Within ωB97X-D3(BJ), the transition state of the gas-phase protolysis Mo(CH2CHCH2)4 + HI → Mo(CH2CHCH2)3I + CH3CHCH2 (singlet path, step 1 of 2) is found to have an interatomic distance R(Mo-C) for the bond cleaved during the reaction of 2.31 angstrom, a Mo-C Mayer bond order (bond broken by the reaction) of 1.50, an interatomic distance R(H-I) for the bond cleaved during the reaction of 1.96 angstrom, a H-I Mayer bond order (bond broken by the reaction) of 0.53, a d(Mo–I) for the bond formed by the reaction of 5.35 angstrom and a Mayer bond index of the Mo-I bond that the reaction creates of 0.09.